DFT results

We ran vdW-DF2 on Ta₃Hg (Pm3̄n) and found that its mean atomic volume is 19.5 Å³/atom. We ran LDA on Mo₂SSeTe₂ (R3m) (+2.4% biaxial strain in the (0001) plane) and found that its mean atomic volume is 21.7 Å³/atom.